Computed values

WC predicts that S5Sr4Zn (space group No. 139) has a volume of 25 Å³ per atom.